Calculated properties

We ran vdW-DF-C09 on LiAgSe in Pmn2₁, no. 31 and found that its volume is 20.1 Å³/atom.